DFT results

Calculations on CsCl-type PdCa with r2SCAN meta-GGA yield a bulk modulus of 61 GPa. With r2SCAN meta-GGA, we obtain for HgLu₂O₄ (space group Fd3̄m) a bulk modulus of 132 GPa. Calculations on Sc5Sn (space group Cmcm) with r2SCAN meta-GGA yield a bulk modulus of 65 GPa. Calculations on Ni₂MgLa (space group Pmma) with DFT (PBEsol) yield a bulk modulus of 64 GPa. Calculations on Mg5CdS6 (space group C2/m) with r2SCAN meta-GGA yield a bulk modulus of 80 GPa. With r2SCAN meta-GGA, we obtain for Zn₃SeS₂ (space group Cc) a bulk modulus of 74 GPa. With r²SCAN+rVV10, we obtain for K₂SiSe₃ (space group P1̄) a bulk modulus of 19 GPa. With r2SCAN meta-GGA, we obtain for Al₃Y₂Si (space group Pmm2) a bulk modulus of 74 GPa. With r²SCAN+rVV10, we obtain for Pd₂Se (space group Pnma) a bulk modulus of 124 GPa. Calculations on L12 ZnPt₃ with r2SCAN meta-GGA yield a bulk modulus of 236 GPa. Calculations on Ga₁₅Cu₃₂Sc₁₆P (space group Im3̄m) with r2SCAN meta-GGA yield a bulk modulus of 119 GPa. With r2SCAN meta-GGA, we obtain for double perovskite barium indium tantalate a bulk modulus of 160 GPa. Calculations on PbPdLa (space group P6̄2m) with r2SCAN meta-GGA yield a bulk modulus of 81 GPa. With r²SCAN+rVV10, we obtain for In₃Y₆O₂ (space group I4/mmm) a bulk modulus of 72 GPa. With r²SCAN+rVV10, we obtain for MnYRbTe₃ (space group Cmcm) a bulk modulus of 23 GPa. Calculations on Ta₂NdN₄ (space group Cmcm) with r2SCAN meta-GGA yield a bulk modulus of 261 GPa. With r2SCAN meta-GGA, we obtain for AlCr₃C₂ (space group P6̄m2) a bulk modulus of 150 GPa. With r2SCAN meta-GGA, we obtain for NiFeSi (space group Pnma) a bulk modulus of 173 GPa. With DFT (PBEsol), we obtain for Ni12Pt2Si7 (space group P-6) a bulk modulus of 221 GPa. With r2SCAN meta-GGA, we obtain for Ga₂Ru₃Mn₄ (space group P1̄) a bulk modulus of 148 GPa. With r2SCAN meta-GGA, we obtain for ZrYN₂ (space group R3̄m) a bulk modulus of 216 GPa. Calculations on WZrSi (space group Pnma) with r2SCAN meta-GGA yield a bulk modulus of 200 GPa. With r2SCAN meta-GGA, we obtain for Ir₃SrB₂ (space group P6/mmm) a bulk modulus of 235 GPa. With r2SCAN meta-GGA, we obtain for Ta₄SiC₂ (space group Cmcm) a bulk modulus of 265 GPa. With DFT (PBEsol), we obtain for Sc2Ir3Al (space group Cmmm) a bulk modulus of 201 GPa. Calculations on Fe₇Mo₆ mu phase with r2SCAN meta-GGA yield a bulk modulus of 188 GPa. Calculations on Co₂PrAs₂ (space group I4/mmm) with r2SCAN meta-GGA yield a bulk modulus of 109 GPa. Calculations on Al₄Sb₃As (space group P4̄3m) with r²SCAN+rVV10 yield a bulk modulus of 61 GPa. Calculations on NiAs-type PtSb (space group P63/mmc) with DFT (PBEsol) yield a bulk modulus of 142 GPa. Calculations on InBaF₅ (space group P2₁2₁2₁) with r2SCAN meta-GGA yield a bulk modulus of 67 GPa. With r2SCAN meta-GGA, we obtain for Pd₃Ca₂Li (space group R3̄m) a bulk modulus of 74 GPa. With r2SCAN meta-GGA, we obtain for CoFe₃B₄ (space group Amm2) a bulk modulus of 268 GPa.